First-principles data

Formula & Symmetry & Case & Functional & Remark & Result \\
\hline
amorphous indium gallium zinc oxide with an atomic ratio of In:Ga:Zn = 2:3:1 & - & O atom (bonded to 2 In and 1 Ga; 2.55 Å from the defect) at an O vacancy holding one H (charge +1; as H on metal; the missing O was bonded to 1 In, 2 Ga and 1 Zn; nearest metals Ga at 2.0 Å, Zn at 2.1 Å, In at 2.3 Å, Ga at 2.4 Å and Ga at 3.4 Å) & HSE06 on r2SCAN geometries & such values missed their lab check; a learned potential made the glass; includes a lasting rearrangement of the glass & quadrupole coupling C_Q of ¹⁷O 4.82 MHz \\
ZnO(0001) (wurtzite, hydroxylated, 5.6 bridging OH/nm²) & - & surface O atom (bonded to H and 2 Zn; donating an H bond to O; 0.1 Å above the adsorbate-free surface's top heavy atom) beside the adsorbed product of the step O-H* + Ga(NMe2)3 → O-Ga(NMe2)2* + HNMe2, adsorbate coverage of 0.92 per nm² & r2SCAN on r2SCAN+rVV10 geometries & the slab has an unscreened polarization field; the product may have lower forms & Bader charge of O (ground state) -1.30 e \\
elementary step HCOOH* → COOH* + H* on F-covered Mo(321) with 10.8 preadsorbed F atoms per nm² & - & supercell area of 1.11 nm² & r2SCAN+rVV10//rev-vdW-DF2 & the same calculation in rev-vdW-DF2 missed its lab check on clean surfaces' barriers & activation barrier from the adsorbed reactant 0.59 eV; energy of the transition state less that on the clean surface, both relative to the gas 1.51 eV \\
β-Si$_{3}$N$_{4}$(0001) slab with 6.0 NH$_{2}$ and 6.0 NH surface sites per nm² & - & reaction N-Zr(C5H5)(NMe2)2* + N2H4 → N-Zr(C5H5)(NMe2)(NHNH2)* + HNMe2 (co-reactant's ligand exchange; following N-H* + ZrCp(NMe2)3 → N-Zr(C5H5)(NMe2)2* + HNMe2; the grafted Zr is bonded to one NH of the surface), cell area 1.50 nm² & HSE06-D3(BJ)//r2SCAN+rVV10 & not checked against measurements & adsorption energy before reaction (negative if bound) -0.50 eV; reaction energy (from the separated reactants to the separated products) 0.04 eV; reaction energy (from the separated reactants to the separated products, at the best site found) -0.45 eV; reaction energy (from the separated reactants to the adsorbed products, before desorption) 0.00 eV; desorption energy of the gaseous product 0.04 eV \\
CH$_{3}$CH$_{2}$I(ads) → C$_{2}$H$_{5}$(ads) + I(ads) on the Cu(111) surface & - & - & RPBE//rev-vdW-DF2 & a structure isn't fully relaxed; the reactant is unbound in this method, so this means little & activation barrier from the adsorbed reactant 0.51 eV \\
amorphous indium gallium zinc oxide with an atomic ratio of In:Ga:Zn = 3:2:1 & - & Ga atom (bonded to 4 O; 3.90 Å from the defect) at interstitial H (charge -1; as H on metal; nearest metals In at 1.8 Å, In at 2.2 Å, Zn at 2.8 Å, In at 3.2 Å and Ga at 3.4 Å) & LAK on r2SCAN geometries & such values missed their lab check; a learned potential made the glass; usually not the lowest form at this charge & quadrupole coupling C_Q of ⁷¹Ga 7.5 MHz \\
an O vacancy with added H near the interface of amorphous Al2O3 on ZnO(11-20) & - & 0.5 Å into the amorphous Al2O3 from interface 1 & HISS & one site in one model; a lower structure may be missing; the passivant doesn't stay bonded at the defect; its depth differs with its charge; not checked against measurements & binding energy (positive if bound) relative to a free H atom (Fermi level at the VBM of ZnO) 5.22 eV; binding energy (positive if bound) relative to a free H atom (Fermi level at mid-gap of ZnO) 3.50 eV \\
bare m-HfO$_{2}$($\bar{1}$11) surface & - & C atom (in C5HF6O2; bonded to O and 2 C; one of 2 alike) of reacted hexafluoroacetylacetone (enol) (split into C5HF6O2 (on Hf) and H (on O)), adsorbate coverage of 0.76 per nm² & HSE06 ΔSCF on r2SCAN+rVV10 geometries & not checked against measurements; other products may be lower; less sure, as electrons probably drifted into a level that the hole pulls down & core-level C 1s binding-energy shift (relative to C bonded to O and 2 C in gaseous Hhfac, a mean over 2 such atoms) -1.36 eV \\
amorphous In-Ga mixed oxide with a molar In-to-Ga ratio of 1:5 & - & Ga atom (bonded to 4 O; 3.25 Å from the defect) at interstitial H (charge -1; as H on metal; nearest metals Ga at 1.5 Å, Ga at 2.2 Å, Ga at 2.6 Å, Ga at 3.2 Å and Ga at 3.3 Å) & r2SCAN meta-GGA & such values missed their lab check; a learned potential made the glass; usually not the lowest form at this charge & quadrupole coupling C_Q of ⁷¹Ga 21.8 MHz; field-gradient asymmetry η 0.63 \\
the aqueous conversion of [Ti(C6H6O7)(OH)(H2O)2]⁺ (distorted octahedral, singlet, ligand bound by 1 alcohol O and 2 carboxyl O, protonated at carboxyl O ×2) to [TiO(C6H7O7)(H2O)2]⁺ (octahedral, singlet, ligand bound by 1 alcohol OH and 2 carboxyl O, protonated at carboxyl O ×2 and coordinated alcohol O) & - & balanced by liquid water; ligand, in any protonation state: citrate & LC-ωPBE-D3(BJ)/SMD//B3LYP-D4 with no outer waters & not checked against measurements & standard Gibbs energy change at 25 °C 6.1 kJ/mol \\
H$_{2}$* → 2 H* on Al/Sc-terminated Al$_{3}$Sc(111) with 4.3 N(CH$_{3}$)$_{2}$ per nm² preadsorbed & - & supercell area of 1.16 nm² & RPBE//rev-vdW-DF2 & - & activation barrier from the adsorbed reactant 0.60 eV; reverse activation barrier from the separately adsorbed products 0.84 eV; energy of the transition state relative to the gas-phase reactant 0.51 eV \\
the reaction ZrCp2Cl2* → Zr(cyclo[CCHCHCHCH])CpCl2* + H* on Si-terminated ZrSi2(021) (axes c < a < b) & - & - & RPBE//rev-vdW-DF2 & this method puts whole depositions too far uphill & reaction energy (each species adsorbed separately) -0.77 eV \\
N diffusion along the coincidence interface of Mo(110) with N-terminated TiN(111) & - & matched at 14:13 surface cells, rotated by 0.8°, TiN strained by 0.2% and -2.7% & r2SCAN meta-GGA & this method missed its lab check; an idealized interface & segregation energy from its most stable site in bulk Mo (negative if bound) -1.87 eV \\
gallium phosphide & F$\bar{4}$3m, #216 & C substituting for P at the Ga core of the Lomer edge dislocation, Burgers vector 1/2⟨110⟩, line along ⟨110⟩, glide plane (001), core structure: 5/7 ring, one defect per 15.4 Å of line & r2SCAN meta-GGA & this method missed its lab check in Si; includes the potential of a charged line, which depends on the cell; the crystal between the cell's cores is strongly sheared & binding energy to the dislocation (positive if they attract, charge -1) 0.23 eV \\
gaseous AlMe3(thf) & - & name: trimethyl(tetrahydrofuran)aluminium & G0W0@ωB97X-D3(BJ)//ωB97X-D3(BJ) & not checked against measurements & binding energy of occupied level 2 (counted from the highest, with levels of like energy grouped) 11.3 eV; binding energy of occupied level 3 (counted from the highest, with levels of like energy grouped) 11.8 eV; binding energy of occupied level 4 (counted from the highest, with levels of like energy grouped) 12.7 eV; binding energy of occupied level 5 (counted from the highest, with levels of like energy grouped) 13.0 eV; binding energy of occupied level 6 (counted from the highest, with levels of like energy grouped) 13.1 eV; binding energy of occupied level 7 (counted from the highest, with levels of like energy grouped) 13.2 eV \\
α-quartz silica & - & nitrogen replacing oxygen neighboring the sodium interstitial, charge -1, spin 1/2, about C1 symmetry, nucleus: Na with 3 O at 2.25 to 2.27 Å and 1 N at 2.28 Å, part of the defect, 2.8 Å from the atom with the most spin & HSE06 hybrid DFT & this charge is never the stable one & quadrupole coupling eQVzz/h of ²³Na -4.72 MHz; field-gradient asymmetry η 0.61; net spin on the atom (in its Voronoi cell) 0.125 electrons; net s spin on the atom (in its PAW sphere) 0.014 electrons; net p spin on the atom (in its PAW sphere) 0.009 electrons \\
Si(100)-(2×1):H (one H per dimer atom) & - & reaction Si-H* + Mg(EtCp)2 → Si-Mg(EtCp)* + EtCpH (ligand exchange on a hydrogen-ended surface), cell area 1.18 nm² & r2SCAN+rVV10 & - & zero-point correction to the activation barrier (from the adsorbed state) -0.07 eV; zero-point correction to the transition-state energy (relative to the separated reactants) -0.08 eV; zero-point correction to the adsorption energy before reaction -0.01 eV; zero-point correction to the reaction energy (from the separated reactants to the separated products) 0.06 eV \\
solid Fe(C10H16NO)(C5H5) (C10H16NO has SMILES CC([c-]1ccc(CO)c1)N(C)C) & - & molecular crystal structure, sp. gr. P212121, primitive cell containing 4 f.u. & PBE0-D4//rev-vdW-DF2 & the same calculation in rev-vdW-DF2 missed its lab check on differences between like compounds & static sublimation energy (no vibrations) 123.2 kJ/mol; sublimation enthalpy at 298 K (estimated as the static energy minus 2RT) 118.2 kJ/mol; D4 dispersion part of the static sublimation energy 109.0 kJ/mol \\
Ga vacancy near the SiO$_{2}$ interface on both polar faces of GaN & - & 3.9 Å inside GaN from its N-polar (000$\bar{1}$) interface with SiO$_{2}$ (interface 2), bonded to 4 N & HISS & one site in one model; a metastable level in HSE06; the defect moves or rebonds away from this site; the same calculation in HSE06 missed its lab check & transition level above valence band of GaN (+1/0) 0.48 eV \\
carbon & Fd$\bar{3}$m, #227 & substitutional titanium dopant, spin state with total moment 1 μB for defect charge +1 and 0 μB for defect charge 0 & HISS & such barriers missed their lab check, and real ones can be far lower & classical capture barrier from the configuration-coordinate curves (hole capture at charge 0) 0.00 eV; Marcus capture barrier (hole capture at charge 0) 0.00 eV \\
adsorbed CH$_{2}$OH on Me-amd-precovered (2.4 nm⁻²) Ru(10$\bar{1}$5) & - & 1.69 nm² cell, Me-amd: N,N'-dimethylacetamidinate & r2SCAN+rVV10//rev-vdW-DF2 & the same calculation in rev-vdW-DF2 missed its lab check on clean surfaces & formation energy (against CH4(g), H2O(g) and H2(g)) 0.84 eV \\
Mg1 O2 Zn1 & Pmc2$_{1}$, #26 & silver interstitial, atomically ordered alloy & HSE06 hybrid DFT & a lower state may be missing; this method missed its lab check on levels & zero phonon line (electron capture at charge +2) 3.53 eV; relaxation energy (electron capture at charge +2) 1.01 eV; emission peak if radiative (electron capture at charge +2) 2.51 eV; emission width at 300 K (electron capture at charge +2) 0.61 eV \\
Al1 In1 P2 & P$\bar{4}$m2, #115 & tellurium replacing phosphorus & DD-RSH-CAM & a further charge may be stable; this method missed its lab check & highest stable charge 1 e; lowest stable charge 0.00 e \\
HZO & Pc, #7 & silicon replacing hafnium neighboring tungsten replacing hafnium, polar orthorhombic phase, Hf and Zr in alternate (001) planes, charge -1, spin 3/2, about C1 symmetry, nucleus: O with 1 Si at 1.67 Å and 2 Zr at 2.16 to 2.32 Å, 3.15 Å from the atom with the most spin & DD-PBE0 on HSE06 geometries & - & isotropic ¹⁷O hyperfine coupling a -5.20 MHz; axial ¹⁷O hyperfine coupling b (A∥ = a + 2b) -1.00 MHz; quadrupole coupling eQVzz/h of ¹⁷O -4.68 MHz; net spin on the atom (in its Voronoi cell) 0.032 electrons \\
SiO$_{2}$ on Si$_{0.75}$Ge$_{0.25}$(001) pseudomorphic to Si & - & Ge atom (bonded to 3 Si at 2.39 to 2.72 Å and 1 Ge at 2.43 Å; 2.1 Å from the defect's centre; 7.7 Å into the Si0.75Ge0.25 from the other interface) at a Si vacancy (charge -2; 8.9 Å into the Si0.75Ge0.25 from the interface) in a stack & HSE06 ΔSCF & atoms' shifts narrowly missed their lab check; one small model of the interface; the alloy is an ordered stand-in & core-level Ge 2p binding-energy shift (relative to the same atom without the defect) -0.99 eV \\
C on Si's site near the interface of Al2O3 on 4H-SiC(0001) & - & 0.6 Å into the 4H-SiC from interface 2, the C face, (000-1), of 4H-SiC against Al2O3, at a site bonded to 4 C, Fermi level at the VBM of 4H-SiC, against graphite and Si & HSE06 hybrid DFT & one site in one model; includes a wider rearrangement of the stack; not converged with the cell's size; not checked against measurements & formation energy (charge -2) 8.17 eV \\
bare Au(111) & - & band of the rock of CH3 bonded to Si (mixed with the antisymmetric Si-C stretch of CH3 bonded to Si; the 3rd highest in wavenumber of 3 such; 2 modes per cell) at the reacting site after the step SiMe3(NMe2) → SiMe3* + NMe2*, 1.2 nm² cell & r2SCAN+rVV10 & not checked against measurements; the real surface's full reconstruction is left out; the product may have lower forms & infrared intensity (per cell, field normal to the surface) 0.0 km/mol \\
first intermediate in the aqueous oxidation of the Si-Si bond of Si(SiH3)3-SiH3 (a cluster model of silicon) by H2O2 with HF & - & 3 further explicit waters, etchant at 1 mol/L, its parts already together, multistep oxidation; at this point: with the bond whole & B3LYP-D4/C-PCM & - & Si-Si distance (bond to the leaving group) 2.493 Å \\
Ge(001) surface with a 2×1 surface unit cell and Cl termination & - & reaction Ge2H6(g) + Cl* → GeH3* + GeH3Cl(g) (exchange with a surface group; the two bonds swap partners) at a surface Ge atom, 2.56 nm² supercell & rev-vdW-DF2//r2SCAN+rVV10 & not checked against measurements; a higher saddle may lie on the way; the saddle covers only a later part of the step; the saddle covers only part of the step & reverse barrier (from the adsorbed products) 2.00 eV \\
reaction Mo(Cp)* → Mo(cyclo[CCHCHCHCH])* + H* on Si-terminated Mo5Si3(110) & - & - & r2SCAN+rVV10//rev-vdW-DF2 & this method puts whole depositions too far uphill & reaction energy (each species adsorbed separately) 0.58 eV \\
oxygen vacancy (V_O) close to the interface between amorphous La$_{2}$O$_{3}$ and amorphous SiO$_{2}$ & - & 1.2 Å into the amorphous SiO2 from interface 1, total charge 0, reaction: Si-Si + H2O → Si-OH + H-Si & RPBE & one path at one site in one model; a route with other bond changes is lower; not checked against measurements & energy of the transition state relative to the neutral site alone and H2O in the gas 1.95 eV \\
SiO$_{2}$ on 4H-SiC(0001) and (000-1) & - & C atom (bonded to 1 H at 1.10 Å and 3 Si at 1.86 to 1.87 Å; bonded to the added H; 1.0 Å into the 4H-SiC from the interface at the Si face (0001) of 4H-SiC) at a Si vacancy with added 3 H (charge 0; spin moment 1 μB; 3.1 Å into the 4H-SiC from the interface at the Si face (0001) of 4H-SiC) in a stack & PBEsol ΔSCF on HSE06 geometries & atoms' shifts narrowly missed their lab check; one small model of the interface; the mean of any spin-split line & core-level C 1s binding-energy shift (relative to the same atom without the defect) 0.06 eV \\